Simulation summary

CaBi in P4/mmm, (110) surface, 13.1 Å film | DFT (LDA) | density of states within about 0.2 eV of the Fermi level: 0.491 states/eV per atom
AlCuCr(100) surface in P4/nmm, 8.8 Å film | DFT-PBEsol | density of states within about 0.2 eV of the Fermi level: 0.653 states/eV per atom
CrTa4, (100) slab, about 7 Å thick ({210} on the underlying cubic axes) | DFT (r2SCAN) | density of states within about 0.2 eV of the Fermi level: 1.044 states/eV per atom
Ga2Pt4Ca3 in C2/m | DFT-PBEsol (remark: doubtful) | density of states within about 0.2 eV of the Fermi level: 0.475 states/eV per atom
Ca4AlSn3 in I4/mcm, (101) surface, 5.3 Å film | DFT-PBEsol | density of states within about 0.2 eV of the Fermi level: 0.635 states/eV per atom
Sn5Mo(100) surface in I4/mcm, 7.1 Å film | DFT (r2SCAN) (remark: doubtful) | density of states within about 0.2 eV of the Fermi level: 0.464 states/eV per atom
CuFrAs in C2/m | r²SCAN+SOC | density of states within about 0.2 eV of the Fermi level: 0.618 states/eV per atom
TiIrO4 in I41md, (110) surface, 4.6 Å film | hybrid DFT (HSE06) | density of states within about 0.2 eV of the Fermi level: 0.305 states/eV per atom
GaNiZr4(101) surface in P4/mcc, 4.1 Å film | DFT (r2SCAN) | density of states within about 0.2 eV of the Fermi level: 0.954 states/eV per atom
TaTiC(11-20) surface in P3m1, 6.1 Å film | optB88-vdW | density of states within about 0.2 eV of the Fermi level: 0.809 states/eV per atom
Hf6GaBi2 in P-62m, (10-10) surface, 13.1 Å film | DFT-PBEsol | density of states within about 0.2 eV of the Fermi level: 0.922 states/eV per atom
Pd4Au4Bi, (100) film, about 9 Å thick (on the ordered crystal's own axes) | DFT (r2SCAN) | density of states within about 0.2 eV of the Fermi level: 0.488 states/eV per atom
SnNi2La2(100) surface in P4/mbm, 11.2 Å film | HSE12 | density of states within about 0.2 eV of the Fermi level: 0.394 states/eV per atom
Cu2LaMg, (10-10) slab, about 8 Å thick, with Au for the outermost Cu | DFT-PBEsol | density of states within about 0.2 eV of the Fermi level: 0.667 states/eV per atom
TaAs2, (101) slab, about 10 Å thick, with Ge for the outermost As | N12 | density of states within about 0.2 eV of the Fermi level: 0.411 states/eV per atom
Al5Cu4Rh(110) surface in P4/m, 13.9 Å film | DFT-PBEsol (remark: doubtful) | density of states within about 0.2 eV of the Fermi level: 0.319 states/eV per atom